Computed values

r²SCAN predicts that HfTi$_5$N$_6$ in C2/m has a bulk modulus of 287 GPa.